DFT results

| Crystal | Space group | Case | Theory | Result |
|---|---|---|---|---|
| Ba3HfZrTiO9 | P3m1 | +2% biaxial strain in the (0001) plane | vdW-DF2 | strain energy 10.59 meV per atom; average of the two in-plane principal stresses (tension taken as positive) 5.756 GPa |
| Mg2SeTe | I-42d | +1.5% biaxial strain in the (100) plane, other dimensions held | DFT (r2SCAN) | strain energy 3.731 meV per atom; average of the two in-plane principal stresses (tension taken as positive) 1.320 GPa |
| InGa5BAs7 | #160 | uniaxial strain ε = +3% along [0001] | hybrid DFT (HSE06) | strain energy 9.204 meV per atom; longitudinal stress in uniaxial tension (+) or compression (−) 4.399 GPa |
| Ga2AlBP4 | R3m | -1.5% biaxial strain in the (11-20) plane | DFT (PBEsol) | strain energy 5.415 meV per atom; average of the two in-plane principal stresses (tension taken as positive) -3.251 GPa |
| Ba2CuO2F | #166 | biaxial ε_∥ = +2%, (0001) plane | DFT (PBEsol) | strain energy 3.757 meV per atom; average of the two in-plane principal stresses (tension taken as positive) 1.386 GPa |
| GaAl3N3P | #8 | +3% biaxial strain in (010), no Poisson relaxation | PET-MAD-S 1.6 (machine-learned potential) | strain energy 25.73 meV per atom; average of the two in-plane principal stresses (tension taken as positive) 9.964 GPa |
| beta-mercury sulfide | #216 | biaxial ε_∥ = +1%, (001) plane | PET-OMAD-S+D3(BJ) (machine-learned potential) | strain energy 0.431 meV per atom; average of the two in-plane principal stresses (tension taken as positive) 0.273 GPa |
| Hf2SnS3Se3 | #156 | biaxial ε_∥ = +3%, (0001) plane | DFT-LDA | strain energy 16.94 meV per atom; average of the two in-plane principal stresses (tension taken as positive) 4.091 GPa |
| Cs4TlCl5 | #79 | uniaxial strain ε = +1.2% along [100] | r²SCAN+SOC | strain energy 0.345 meV per atom; longitudinal stress in uniaxial tension (+) or compression (−) 0.225 GPa |
| cubic calcium metasilicate perovskite | - | biaxial ε_∥ = +3%, (110) plane | DFT (PBEsol) | strain energy 25.62 meV per atom; average of the two in-plane principal stresses (tension taken as positive) 14.24 GPa |
| layered hexagonal MgMoN2 | - | biaxial ε_∥ = +2%, (0001) plane | DFT (PBEsol) | strain energy 15.32 meV per atom; average of the two in-plane principal stresses (tension taken as positive) 12.92 GPa |
| LiThNSe | #166 | shear strain of +2.25% between the [11-20] and [1-100] directions | DFT (r2SCAN) | strain energy 1.329 meV per atom; τ 0.989 GPa |